tetragonal RbCaH₂F (space group P4/mmm, No. 123), substitutional Sb impurity at the Ca site, 1 in 6 by HSE06 → calculated maximum bandgap in the neighbourhood of the Fermi energy 1.520 eV, calculated energy gap between occupied and unoccupied states 1.329 eV, total magnetic moment per cell 1 Bohr magnetons, max. atomic spin moment m_s 0.366 Bohr magnetons
Nb3S4 (space group P-3m1) by vdW-DF3-opt2 → ΔE_f -1.3 eV per atom
cubic Fe₁₃Ge₃ (space group Pm3̄m, No. 221) by SCAN+rVV10 → density of states N(E) averaged over approximately E_F ± 0.4 eV 0.678 states/eV per atom, spin polarization near E_F -44.69 %, max. atomic spin moment m_s 2.753 Bohr magnetons
BaSr2Te3 (space group C2/c) by r2SCAN → Debye temperature derived from elastic moduli 199.3 K